Simulation summary

We ran r2SCAN+rVV10 on benzene adsorbed on bare monoclinic HfO2(-111) (non-dissociative adsorption, θ = 0.76 nm⁻²) and found that its shortest interfacial C-Hf bond, adsorbate C to substrate Hf is 3.01 Å.